{"formula": "Sc3Mo gate electrode on a-HfO2", "xc": "r²SCAN", "remark": "a learned potential made the glass; this method failed a lab check: effective work function on HfO₂", "Φm,eff [eV]": 3.33}
{"formula": "Rh3Sn gate electrode on a-HfO2", "xc": "r²SCAN", "remark": "a learned potential made the glass; this method failed a lab check: effective work function on HfO₂", "Φm,eff [eV]": 4.46}